{"compound": "LiO4Br", "system": "2D form, lattice parameters set to LiO4I values", "method": "LDA", "VBM depth below vacuum [eV]": 8.30}
{"compound": "tetragonal TiHf2O6", "space_group": "I4/mmm", "system": "at a pressure of 16 GPa", "method": "PBEsol", "volume change [%]": -5.256}